Calculations on Sr2CuO2(CO3) (I4/m) with r²SCAN yield a net magnetic moment μ of 0.00 μB/atom.
With r²SCAN, we obtain for Sc5ZnGa3 (P63/mcm) a net magnetic moment μ of 0.00 μB/atom.